compound  space group  functional  result
GeTa(PO4)3  R3c  r2SCAN + spin-orbit coupling  valence spin splitting 0.00 meV; conduction spin splitting 0.00 meV
Ba2PdPtO6  P-3m1  r2SCAN + spin-orbit coupling  valence spin splitting 0.00 meV; valence spin splitting coefficient α 0.00 eV Å; conduction spin splitting 0.00 meV; conduction spin splitting coefficient α 0.00 eV Å